DFT results

r²SCAN run on FeTa5 in Cmmm, FM spin arrangement finished: density of states within about 0.4 eV of the Fermi level = 0.987 states/eV per atom, spin polarisation near the Fermi level = 6.46 %, largest spin moment on one atom = 1.692 μB
r²SCAN run on Se5Sn6 in C2/m, in the unit cell of Pb6Se5 finished: density of states within about 0.4 eV of the Fermi level = 0.362 states/eV per atom
GGA-PBEsol run on B2OTi3 in Immm finished: density of states within about 0.4 eV of the Fermi level = 0.256 states/eV per atom, energy relative to the C2/m order = -21.83 meV/atom
r²SCAN run on ordered NbAs0.5P0.5 in Cm, under uniaxial strain of +3% in the [001] direction finished: density of states within about 0.4 eV of the Fermi level = 0.255 states/eV per atom, energy relative to the unstrained cell = 10.14 meV/atom, uniaxial stress, positive in tension = 6.485 GPa
r²SCAN run on Co7IrTi8 in I4/mmm, 16 GPa finished: density of states within about 0.4 eV of the Fermi level = 0.643 states/eV per atom, spin polarisation near the Fermi level = 65.24 %, largest spin moment on one atom = 1.357 μB
r2SCAN+rVV10 run on SnTe2 in Pa-3, initial structure: pyrite (remark: doubtful) finished: density of states within about 0.4 eV of the Fermi level = 0.543 states/eV per atom
GGA-PBEsol run on MgNi2Te3 in P6322 finished: density of states within about 0.4 eV of the Fermi level = 0.588 states/eV per atom
r²SCAN run on Al5As5ScSe in P1 finished: density of states within about 0.4 eV of the Fermi level = 0.158 states/eV per atom
DFT-LDA run on ordered MnGa0.25Al0.75 in Pmmm, FM spin arrangement finished: density of states within about 0.4 eV of the Fermi level = 0.656 states/eV per atom, spin polarisation near the Fermi level = -27.47 %, largest spin moment on one atom = 2.341 μB
HSE run on Al7CoMoW2 in Cm finished: density of states within about 0.4 eV of the Fermi level = 0.316 states/eV per atom
GGA-PBEsol run on Ca2O8Ru3 in C2/m finished: density of states within about 0.4 eV of the Fermi level = 0.624 states/eV per atom, spin polarisation near the Fermi level = -13.60 %, shear modulus (Hill average) = 50.60 GPa, Young's modulus (Hill average) = 136.2 GPa, largest spin moment on one atom = 0.329 μB, Poisson's ratio (Hill average) = 0.345
HSE run on Nb11W in Immm, 10 GPa finished: density of states within about 0.4 eV of the Fermi level = 1.041 states/eV per atom
DFT-LDA run on ZrSnPt3Se10 in P3m1, +1.6% biaxial strain in the (0001) plane, other dimensions held finished: density of states within about 0.4 eV of the Fermi level = 0.224 states/eV per atom
DFT-LDA run on S8Ta5 in C2/m, (100) plane strained biaxially by +2.4%, remaining dimensions unchanged finished: density of states within about 0.4 eV of the Fermi level = 0.411 states/eV per atom
GGA-PBEsol run on Cu9MnNb2 in P4/mmm, in the unit cell of Nb2MnPt9 finished: density of states within about 0.4 eV of the Fermi level = 1.214 states/eV per atom, spin polarisation near the Fermi level = -13.92 %, largest spin moment on one atom = 4.151 μB
WC run on In2Ru in P4/mmm finished: density of states within about 0.4 eV of the Fermi level = 0.486 states/eV per atom
mBEEF run on LaOTe in Cmce finished: density of states within about 0.4 eV of the Fermi level = 0.176 states/eV per atom
LDA+SOC run on Fe2Co2Al7 in C2/m finished: density of states within about 0.4 eV of the Fermi level = 0.685 states/eV per atom, largest spin moment on one atom = 0.844 μB, largest orbital moment on one atom, in size = 0.030 μB
HISS run on ordered TiSe1.2Te0.8 in P-3m1 finished: density of states within about 0.4 eV of the Fermi level = 0.247 states/eV per atom
HSEsol run on C5Si6Sn in P3m1, 1.5 GPa finished: density of states within about 0.4 eV of the Fermi level = 0.179 states/eV per atom
GGA-PBEsol run on Al6LaY2Zn6 in Fmmm finished: density of states within about 0.4 eV of the Fermi level = 0.293 states/eV per atom, shear modulus (Hill average) = 53.42 GPa, Young's modulus (Hill average) = 133.0 GPa, Poisson's ratio (Hill average) = 0.245, longitudinal speed of sound in a polycrystal = 5.483 km/s, transverse speed of sound in a polycrystal = 3.187 km/s
rVV10 run on MoNbSe4 in Pmma finished: density of states within about 0.4 eV of the Fermi level = 0.617 states/eV per atom, shear modulus (Hill average) = 24.66 GPa, Young's modulus (Hill average) = 63.09 GPa, highest zone-centre vibration of the computed cell = 302.0 cm⁻¹, energy relative to the Pmmn order = 0.768 meV/atom, Poisson's ratio (Hill average) = 0.279
LAK run on B12Hf in Fm-3m finished: density of states within about 0.4 eV of the Fermi level = 0.092 states/eV per atom
mTASK run on ReWSe4 in P-3m1 finished: density of states within about 0.4 eV of the Fermi level = 0.473 states/eV per atom